DFT results

Calculations on monoclinic Ir₂Ru₂V in C2/c with r2SCAN, from the Fermi surface yield an average plasma frequency of 4.36 eV.